r²SCAN gives tetragonal SnGaNi₆ (P4/mmm, tetragonal) a DOS at the Fermi level of 0.42 per eV per atom.
r²SCAN gives Pd2CuGa (Fm-3m) an unscreened plasma energy of the conduction electrons of 7.22 eV, a localized surface plasmon resonance quality factor −ε_1/ε_2 at 633 nm of 0.61, an opaque-surface solar absorptance α_sol of 32 %, a light transmittance τ_v of a 10 nm layer of 39 % and a mean imaginary part of the interband dielectric function from 800 to 2500 nm of 16.